First-principles data

The Zr_{Hf}-Ti_{Hf} associate in monoclinic HfO2 in P21/c, no. 14 (charge -2, spin 1, about C1 symmetry, nucleus: Ti with 7 O at 2.14 to 2.34 Å, part of the defect and with the most spin) was studied in DD-PBE0 on HSE06 geometries, where its Voronoi spin population of the atom equals 1.595 electrons.
Within DFT-HSE06, B on Si's site next to vanadium (V, which isn't a vacancy) on Si's site in 4H-SiC in P63mc (4H polytype, charge -1, spin 1/2, on the hexagonal site of Si and the quasi-cubic site of Si, about C1 symmetry, nucleus: Si with 4 C at 1.88 to 1.90 Å, 3.01 Å from the atom with the most spin) is found to have a Voronoi spin population of the atom of 0.005 electrons, a site-projected net spin of s character (PAW sphere) of 0.002 electrons and a spin-up minus spin-down p occupation in the atom's PAW sphere of 0.003 electrons.